Simulation summary

| crystal | system | method | remark | formation energy (against H2O(g) and H2(g)) [eV] | change in adsorption energy from the clean surface (positive if weaker) [eV] |
|---|---|---|---|---|---|
| O atom adsorbed on Ru(10-15) at a C2H5 precoverage of 5.9 nm⁻² | A = 1.35 nm² | RPBE//rev-vdW-DF2 | the same calculation in rev-vdW-DF2 missed its lab check on clean surfaces; the layer rearranges into a lower form than its reference; the search may have missed a lower arrangement of the layer | 0.12 | 0.58 |